Within PBEsol, Ba3SrNb2O9 in P-3m1 (remark: doubtful) is found to have a hole mass (harmonic mean over directions) of 1.796 m_e.
Within r2SCAN+rVV10, HfPtS3Te in P3m1 (+3% axial strain in the [0001] direction) (remark: doubtful) is found to have a hole mass (harmonic mean over directions) of 2.204 m_e.
K4Li2AlGaP4 in I222 (2 GPa) was studied in r2SCAN (remark: doubtful), where its hole mass (harmonic mean over directions) equals 1.980 m_e.
Within r2SCAN+D3(BJ), GaBN2 in P-6m2 (1 GPa) (remark: doubtful) is found to have a hole mass (harmonic mean over directions) of 0.512 m_e.
Li2TaBiO6 in R3 was studied in PBEsol, where its hole mass (harmonic mean over directions) equals 2.055 m_e, its shear modulus (Hill average) equals 81.86 GPa, its Young's modulus (Hill average) equals 199.6 GPa, its elastic constant C11 equals 213.1 GPa and its elastic constant C12 equals 51.54 GPa.
Within rVV10, C6H11NO2 in P-1 (remark: doubtful: the cell isn't fully relaxed) is found to have a hole mass (harmonic mean over directions) of 7.451 m_e.
Within r2SCAN+rVV10, Pb2Sn6Se7S in Cm (+1% equibiaxial strain in (010)) is found to have a hole mass (harmonic mean over directions) of 0.206 m_e, an energy relative to the unstrained cell of 0.688 meV/atom and a mean in-plane stress, positive in tension of 0.424 GPa.
Within r2SCAN+D3(BJ), C20H12I2N4O4 in Cc is found to have a hole mass (harmonic mean over directions) of 1.388 m_e.